[r²SCAN] crystalline Zr3HfC4 on amorphous Al2O3 (remark: a learned potential made the glass): work function of the parted electrode = 3.911 eV, unrelaxed work of separation = 1.626 J/m²
[r2SCAN+rVV10 with HSE06 band edges] post-perovskite CaPtO₃(110) deposited on rhombohedral Sr₃P₂O₈(011̄2): valence offset (film less substrate) = 2.90 eV, conduction offset (film less substrate) = -1.52 eV
[r2SCAN+rVV10 with HSE06 band edges] tetragonal SnO₂(100) with a tetragonal Hf₃Ge₂(100) overlayer (remark: this method failed a lab check: a barrier's change between two metals on one substrate): electron barrier = -0.43 eV, hole barrier = 3.28 eV
[r2SCAN+rVV10] bct In(101)/trigonal Ag₂BaS₂(0001): shortest distance across = 2.81 Å, interface dipole = -0.12 eV
[r2SCAN+rVV10] P-4m2 InGaSb2(112) [zincblende (110)] on P-4m2 CdZnTe2(100) [zincblende (110)], fit 3 (remark: not checked against measurements): valence offset (film less substrate) = 0.66 eV, conduction offset (film less substrate) = -0.60 eV
[r2SCAN+rVV10 with HSE06 band edges] orthorhombic SiSe₂(100) deposited on trigonal Ge₂Sb₂Te₅(0001): valence offset (film less substrate) = -1.56 eV, conduction offset (film less substrate) = 0.76 eV
[r2SCAN+rVV10 with HSE06 band edges] rhombohedral CaPdF₆(011̄2) with a tetragonal Sn(100) overlayer (remark: this method failed a lab check: a barrier's change between two metals on one substrate): electron barrier = 0.96 eV, hole barrier = 3.48 eV
[r2SCAN+rVV10 with HSE06 band edges] rhombohedral BaTiF₆(112̄0) with a rhombohedral Sb(0001) overlayer (remark: this method failed a lab check: a barrier's change between two metals on one substrate): electron barrier = 0.65 eV, hole barrier = 5.99 eV
[HSE06+SOC] AlGaSb (Al fraction 0.625)/InAlSb (In fraction 0.0625) interface grown on GaSb(001): electron barrier from the first layer into the second = -0.018 eV, hole barrier from the first layer into the second = 0.119 eV, computed first layer's gap = 1.302 eV, computed second layer's gap = 1.402 eV
[r2SCAN+rVV10] rhombohedral AgScO₂(0001)/rhombohedral NaErS₂(101̄4): work of separation = 1.27 J/m², shortest distance across = 2.33 Å, interface dipole = -0.21 eV
[r2SCAN+rVV10] CaZrO₃(001) (orthorhombic perovskite type)/Fe(110) interface: spacing = 1.49 Å
[r2SCAN with HSE06 band edges] crystalline Ti3NbN4 on amorphous Al2O3 (remark: a learned potential made the glass; doubtful): hole barrier = 4.659 eV